Calculated properties

RPA@PBEsol//r²SCAN+rVV10 run on AlMe2Cl adsorbed on amorphous HfO2 with 6.7 F per nm², intact molecule, surface coverage 0.84 nm^-2 (remark: not checked against measurements; one small patch, and a learned potential made the glass; counts from the monomer, though the vapour can be largely dimers; the surface is metastable, as it has a lower form) finished: E_slab+ads − E_slab − E_ads,free = -1.74 eV
r²SCAN+rVV10//rev-vdW-DF2 run on cyclic adsorbate cyclo[CH₂CH₂CH₂CHCH] on a Ru(10-15) slab (remark: the same calculation in rev-vdW-DF2 missed its lab check) finished: chemisorption or physisorption energy (negative if bound) = -2.29 eV, formation energy referenced to gas-phase CH₄ and H₂ = 3.13 eV
RPBE-D3//r²SCAN+rVV10 run on tricarbonyl(2,3-dimethylbutadiene)ruthenium adsorbed on Si(100)-(2×1), with one Cl on each dimer atom, intact molecule, surface coverage 0.85 nm^-2 (remark: not checked against measurements) finished: E_slab+ads − E_slab − E_ads,free = -0.47 eV
RPBE-D3//r²SCAN+rVV10 run on atomic H adsorbed on α-cristobalite SiO2(101) with 4.9 Si-CH3 per nm², areal density of adsorbates: 0.61 nm⁻² (remark: not checked against measurements; at best metastable, as a reacted form is lower in r2SCAN+rVV10) finished: E_slab+ads − E_slab − E_ads,free = -0.06 eV, ΔE_ads relative to ½ H₂(g) = 2.23 eV
RPA+rSE@PBEsol//r²SCAN+rVV10 run on MeNH2 adsorbed on amorphous Al2O3 with 7.2 OH per nm², intact molecule, surface coverage 0.90 nm^-2 (remark: not checked against measurements; one small patch, and a learned potential made the glass; the surface is metastable, as it has a lower form) finished: E_slab+ads − E_slab − E_ads,free = -1.43 eV
RPBE//rev-vdW-DF2 run on Al(CH₃)₃(ads) on Mo(111) (remark: the same calculation in rev-vdW-DF2 missed its lab check; some starts fell apart, so it may be short-lived) finished: chemisorption or physisorption energy (negative if bound) = -1.87 eV, formation energy E_f with respect to solid aluminum and gaseous CH₄ and H₂ = 0.24 eV
ωB97M-V//r²SCAN+rVV10 run on adsorbed AlCl₃ on hydroxylated anatase-TiO₂(001), 4.7 terminal OH/nm², intact molecule, surface coverage 0.78 nm^-2 (remark: not checked against measurements; the real surface's reconstruction is left out; counts from the monomer, though the vapour can be largely dimers) finished: E_slab+ads − E_slab − E_ads,free = -2.20 eV
RPBE//rev-vdW-DF2 run on adsorbed NH₃ on Rh(111) (cyclopentadienyl precoverage 1.3 nm⁻²), 1.57 nm² surface supercell (remark: the same calculation in rev-vdW-DF2 missed its lab check on clean surfaces) finished: chemisorption or physisorption energy (negative if bound) = -0.42 eV
rev-vdW-DF2 run on C₂H₄ on Si-terminated tetragonal WSi₂(112) (remark: this method missed its lab check) finished: chemisorption or physisorption energy (negative if bound) = -1.39 eV, formation energy referenced to gas-phase CH₄ and H₂ = 0.96 eV
rev-vdW-DF2 run on tricarbonyl(2,3-dimethylbutadiene)ruthenium adsorbed on TiN(111), with a full layer of NH in the places of the next N, coverage 1.08 per nm², intact (remark: not checked against measurements; an idealized termination) finished: E_slab+ads − E_slab − E_ads,free = -0.55 eV
RPBE-D3//r²SCAN+rVV10 run on Ta(NtBu)(NEt2)3 adsorbed on fluorinated wurtzite ZnO(10-10), with 11.9 F per nm², intact molecule, surface coverage 0.50 nm^-2 (remark: not checked against measurements; the surface is metastable, as it has a lower form; a bond of the surface opens) finished: E_slab+ads − E_slab − E_ads,free = -2.07 eV
RPBE//rev-vdW-DF2 run on Al(N(CH₃)₂)Br₂ adsorbed on Al-terminated Al₃Ta(110) (remark: the same calculation in rev-vdW-DF2 missed its lab check) finished: chemisorption or physisorption energy (negative if bound) = -1.55 eV, formation energy (reference states: Al(s), HBr(g), CH₄(g), NH₃(g), H₂(g)) = -1.53 eV
rev-vdW-DF2 run on PF₃/Ir(111) with 2.9 PF₃ nm⁻² preadsorbed, 1.03 nm² surface supercell (remark: this method missed its lab check on clean surfaces) finished: chemisorption or physisorption energy (negative if bound) = -2.07 eV, E_ads − E_ads(clean surface), positive if weaker = -0.11 eV
RPA@PBEsol//r²SCAN+rVV10 run on SiMe3(OMe) adsorbed on amorphous Si3N4 with 4.3 NH2 and 4.3 NH per nm², intact molecule, surface coverage 0.86 nm^-2 (remark: not checked against measurements; one small patch, and a learned potential made the glass; the surface is metastable, as it has a lower form) finished: E_slab+ads − E_slab − E_ads,free = -0.48 eV
rev-vdW-DF2 run on pyridine molecule adsorbed on bare W(110), intact molecule, surface coverage 0.88 nm^-2 (remark: the same calculation in r2SCAN+rVV10 missed its lab check) finished: E_slab+ads − E_slab − E_ads,free = -2.92 eV
RPBE//rev-vdW-DF2 run on CH3CCH adsorbed on Si-terminated MnP-type RhSi(011) (axes b < a < c) (remark: the same calculation in rev-vdW-DF2 missed its lab check) finished: chemisorption or physisorption energy (negative if bound) = -1.30 eV, formation energy referenced to gas-phase CH₄ and H₂ = 3.67 eV